r2SCAN+rVV10 run on t-ZrO2:Ca (P42/nmc) with 3.12% Ca on the cation sublattice and 1.56% charge-compensating V_O on the O sublattice, epitaxially strained to the (111) plane of the polar phase at +3% biaxial strain, in its own lowest-energy orientation, single Zr31CaO63 SQS (remark: the tetragonal cell is distorted, and is tetragonal only on average) finished: volume per cation = 34.76 Å3, average biaxial film stress σf (compressive negative) = 4.6 GPa
r2SCAN+rVV10 run on antipolar orthorhombic (Pbca) Hf0.5Zr0.5O2 with Sc on 6.25% of the cation sites and compensating vacancies on 1.56% of the O sites, clamped to the polar phase's (001) plane at 0% biaxial strain, in its own lowest orientation, one quasi-random Hf15Zr15Sc2O63 cell finished: volume per cation = 33.16 Å3, average biaxial film stress σf (compressive negative) = -1.1 GPa
r2SCAN+rVV10 run on t-phase (P42/nmc) ZrO2 with Ge dopants on 6.25% of cation sites filling adjacent cation planes in turn, planes normal to b in the polar phase, supercell of Zr30Ge2O64, σij = 0 for all components finished: volume per cation = 33.29 Å3
r2SCAN+rVV10 run on layered hexagonal phase of AlN with a scandium cation fraction of 45.8%, constrained to stay flat, fully relaxed, single Al26Sc22N48 SQS finished: volume per cation = 22.71 Å3, axial ratio = 1.243